Simulation summary

hexagonal MnNi4Th (P-6m2) by DFT-r2SCAN → largest atomic moment 3.40 μB, magnetisation 0.61 T, size of the spin polarisation at Fermi level 46 %, lead of parallel spins over the best other order 82.3 meV per magnetic atom
CuMnVO5 (C2/c) by a study of an altermagnet's splitting in HSE06 (with r2SCAN+U's k-mesh correction) (remark: from a coarse k-mesh) → mean altermagnetic splitting in HSE06 0.110 eV
CrMoCl6 (R-3) by DFT-PBE → largest atomic moment 2.91 μB, magnetisation 0.39 T, lead of parallel spins over the best other order 8 meV per magnetic atom
rhombohedral CdFeO3 (R-3) by DFT-r2SCAN → net moment 0.80 μB/atom
tetragonal Cd2Y (I4/mmm) by DFT-r2SCAN → largest atomic moment 0.17 μB, magnetisation 0.04 T, size of the spin polarisation at Fermi level 31 %, lead of parallel spins over the best other order 1 meV per magnetic atom
monoclinic heptascandium decachloride (Sc7Cl10) (C2/m) by DFT-r2SCAN → density 2.66 g/cm³, cohesive energy 4.40 eV/atom, states at Fermi level 0.25 per eV per atom
tetragonal tungsten oxytrichloride (WOCl3) (P4_2/n) by r2SCAN+rVV10 → volume 21.7 Å³/atom
RaAg2Hg2S4 (I4/mcm) by r2SCAN+rVV10 → calculated least direct gap 1.79 eV
cubic AsCo4Fe3 (Im-3m) by DFT-PBE → density 8.44 g/cm³, energy above competing phases 89 meV/atom, cohesive energy 4.75 eV/atom, states at Fermi level 0.76 per eV per atom
triclinic rubidium hexafluoroantimonate (RbSbF6) (P1) by DFT-PBE → density 1.86 g/cm³, cohesive energy 3.81 eV/atom
tetragonal Be4CdS5 (I-4) by DFT-PBE → net moment 0.00 μB/atom
orthorhombic Hf2O6V (Fdd2) by DFT-PBE → net moment 0.11 μB/atom
hexagonal CdGeY (P-62m) by DFT-PBE → net moment 0.00 μB/atom
Cs2CuAs2O7 (Imm2) by DFT-r2SCAN → energy of formation -1.51 eV/atom
CrSO4·H2O (C2/c) by DFT-PBE → calculated least direct gap 0.72 eV
triclinic BrINbS2 (P-1) by r2SCAN+rVV10 → density 4.54 g/cm³, energy above competing phases 2 meV/atom, cohesive energy 4.06 eV/atom